With r2SCAN meta-GGA, we obtain for an interfacial N dangling bond backed by two Ga and one Al, with F added, in Si₃N₄ on the polar faces of Al₀.₂₅Ga₀.₇₅N (1.1 Å into the Al0.25Ga0.75N from interface 2, the N face, (000-1), of Al0.25Ga0.75N against Si3N4) (remark: one site in one model; one charge is only metastable; a lower structure may be missing; a nearby site is lower; a lower state of another sort isn't counted; involves a charge at which the stack's own anions bond to each other; the carrier is trapped on other atoms nearby; the same calculation in HSE06 missed its lab check) a transition level above valence band of Al0.25Ga0.75N (+3/+2) of -1.27 eV.

Calculations on an O vacancy near the interface of a SiO₂ layer on the polar faces of Al₀.₂₅Ga₀.₇₅N (1.0 Å into the amorphous SiO2 from interface 1, the metal face, (0001), of Al0.25Ga0.75N against SiO2, at a site bonded to 1 Al + 1 Si) with r2SCAN meta-GGA (remark: one site in one model; a metastable level in HSE06; the same calculation in HSE06 missed its lab check) yield a transition level above valence band of Al0.25Ga0.75N (+1/0) of 1.37 eV.

With r2SCAN meta-GGA, we obtain for Al₂O₃/Al₀.₂₅Ga₀.₇₅N(0001) with Ga_Al near the interface (0.9 Å into the amorphous Al2O3 from interface 2, the N face, (000-1), of Al0.25Ga0.75N against Al2O3, at a site bonded to 1 N + 3 O) (remark: one site in one model; one charge is only metastable; the glass itself may hold the carrier; the same calculation in HSE06 missed its lab check) a transition level above valence band of Al0.25Ga0.75N (+1/0) of -0.88 eV.